DFT results

* Fe3CoAs2 (P4mm): r2SCAN volume 13.8 Å³ per atom
* Li3CoFe3O8 (P1): r²SCAN+U volume 11.9 Å³ per atom